Simulation summary

compound, symmetry, case, method, result
Al₆Ni₃Co₂Rh, "Amm2, No. 38", "iron replacing cobalt (FeCo) (site 2 of 2), sublattice concentration 1/4", r2SCAN, average DOS within approximately ±0.4 eV of the Fermi level 0.442 states/eV per atom
Ru₃HfSc₂, "P3̄m1, No. 164", "nickel replacing ruthenium (NiRu) (next to 1 Hf and 7 Sc), sublattice concentration 1/18", r2SCAN+rVV10, average DOS within approximately ±0.4 eV of the Fermi level 0.536 states/eV per atom
AgAuZrMg, "F4̄3m, No. 216", "neutral zirconium monovacancy (VZr), 32 atoms per supercell", r2SCAN, average DOS within approximately ±0.4 eV of the Fermi level 0.531 states/eV per atom
TiNbCSn, "P6̄m2, No. 187", "neutral tin monovacancy (VSn) (next to 6 Nb and 6 Sn), 32 atoms per supercell", PBEsol, average DOS within approximately ±0.4 eV of the Fermi level 0.498 states/eV per atom
SnZnCu₂SeTe₃, "Cm, No. 8", "neutral copper monovacancy (VCu), 32 atoms per supercell", PBEsol, average DOS within approximately ±0.4 eV of the Fermi level 0.292 states/eV per atom
MoTa₆, "I4/mmm, No. 139", "niobium replacing tantalum (NbTa) (site 2 of 3), sublattice concentration 1/30", PBEsol, average DOS within approximately ±0.4 eV of the Fermi level 1.160 states/eV per atom
Nb3Mn8Ir, P3m1, "neutral Nb vacancy (next to 1 Ir, 12 Mn and 3 Nb), 36-atom cell", PBEsol, average DOS within approximately ±0.4 eV of the Fermi level 1.226 states/eV per atom
GaNb₂C MAX phase, -, "gold replacing niobium (AuNb), 6.25% Au doping", optB88-vdW, average DOS within approximately ±0.4 eV of the Fermi level 0.427 states/eV per atom
Pd₂Li, "Fd3̄m, No. 227", "neutral palladium-on-lithium antisite (PdLi), 24 atoms per supercell", LAK, average DOS within approximately ±0.4 eV of the Fermi level 0.551 states/eV per atom
AlZn₃Ag₁₂, "P4/mmm, No. 123", -, r2SCAN, average DOS within approximately ±0.4 eV of the Fermi level 0.282 states/eV per atom
Mg₅Sr₂Si₃, "P4mm, No. 99", "neutral silicon monovacancy (VSi) (site 2 of 3), 30 atoms per supercell", HSE12, average DOS within approximately ±0.4 eV of the Fermi level 0.187 states/eV per atom
ZrTe₃, "P2₁/m, No. 11", -, rev-vdW-DF2, average DOS within approximately ±0.4 eV of the Fermi level 0.311 states/eV per atom
Nb₂TaGe₆, "C222, No. 21", "tin replacing tantalum (SnTa), sublattice concentration 1/4", r2SCAN, average DOS within approximately ±0.4 eV of the Fermi level 0.357 states/eV per atom
Ga₂YSb, "P4/mmm, No. 123", -, HSE06, average DOS within approximately ±0.4 eV of the Fermi level 0.302 states/eV per atom
Al₉Ni₂, "P2₁/c, No. 14", -, PBEsol, average DOS within approximately ±0.4 eV of the Fermi level 0.333 states/eV per atom
MnHg3Se4, P-43m, -, PBEsol, average DOS within approximately ±0.4 eV of the Fermi level 0.087 states/eV per atom; spin polarization near EF 52.60 %; maximum site-projected spin moment 4.137 Bohr magnetons
CrIr5, Cmmm, "Mo substituting for Cr, 1 in 6", PBEsol, average DOS within approximately ±0.4 eV of the Fermi level 0.850 states/eV per atom; spin polarization near EF 13.78 %; net spin magnetisation per cell 3.914 Bohr magnetons; maximum site-projected spin moment 1.139 Bohr magnetons
Bi₃Ba₅, "P6₃/mcm, No. 193", "potassium replacing barium (KBa) (14-fold site), sublattice concentration 1/20", PBEsol, average DOS within approximately ±0.4 eV of the Fermi level 0.473 states/eV per atom
Cu₈Pt₂Rh, "C2/m, No. 12", -, r2SCAN, average DOS within approximately ±0.4 eV of the Fermi level 0.517 states/eV per atom
La2PdAgSb4, P-4m2, -, r2SCAN-L, average DOS within approximately ±0.4 eV of the Fermi level 0.549 states/eV per atom
Hf4Zr2CN5, C2/m, "neutral Hf vacancy, 36-atom cell", PBEsol, average DOS within approximately ±0.4 eV of the Fermi level 0.222 states/eV per atom
Mg₂Ge, "P31m, No. 157", "neutral hydrogen interstitial (Hᵢ), 27 atoms per supercell", PBEsol, average DOS within approximately ±0.4 eV of the Fermi level 0.212 states/eV per atom
FeTi₃, "Pm3̄n, No. 223", -, AM05, average DOS within approximately ±0.4 eV of the Fermi level 1.687 states/eV per atom
Sn₆CuAu₃Ni₂, "P3̄m1, No. 164", -, AM05, average DOS within approximately ±0.4 eV of the Fermi level 0.400 states/eV per atom
ZrHfCGe, "P6̄m2, No. 187", -, r2SCAN, average DOS within approximately ±0.4 eV of the Fermi level 0.355 states/eV per atom
HgFeC4N4S4, I-4, -, PBEsol, average DOS within approximately ±0.4 eV of the Fermi level 0.197 states/eV per atom; spin polarization near EF -99.99 %; maximum site-projected spin moment 3.109 Bohr magnetons
In₂PtLi, "Fm3̄m, No. 225", "neutral lithium monovacancy (VLi), 32 atoms per supercell", PBEsol, average DOS within approximately ±0.4 eV of the Fermi level 0.251 states/eV per atom
ordered Hf₀.₅Ti₁.₅CN, "R3̄m, No. 166", "sulfur replacing nitrogen (SN), sublattice concentration 1/8", HISS, average DOS within approximately ±0.4 eV of the Fermi level 0.222 states/eV per atom
ordered Ga₁.₅Al₁.₅N₂As, "P3m1, No. 156", "lead replacing aluminum (PbAl) (next to 3 N), sublattice concentration 1/9", HSEsol, average DOS within approximately ±0.4 eV of the Fermi level 0.065 states/eV per atom
Sn₂Mg₂Sr, "Cmme, No. 67", "lead replacing tin (PbSn) (4-fold site), sublattice concentration 1/12", vdW-DF2, average DOS within approximately ±0.4 eV of the Fermi level 0.211 states/eV per atom
AgRh₅La₈, "I4̄, No. 82", "copper replacing rhodium (CuRh) (site 2 of 2), sublattice concentration 1/10", PBEsol, average DOS within approximately ±0.4 eV of the Fermi level 0.738 states/eV per atom
Sc4P3Te, P63/mmc, "Ta substituting for Sc (3-fold site), 12.5% Ta", HSE06, average DOS within approximately ±0.4 eV of the Fermi level 0.257 states/eV per atom